Calculated properties

Within PBEsol+D3(BJ), In3Ga3S3Te2Se (P31m) is found to have a G_H of 19.13 GPa, a Young's modulus E in the Hill approximation of 48.52 GPa, a maximum zone-centre phonon frequency ω_max of the modelled cell of 283.7 cm⁻¹, an alloy formation enthalpy from the P3m1 parent compounds InGaSSe and InGaSTe of 0.205 meV atom⁻¹ and a Poisson's ratio (Hill) of 0.268.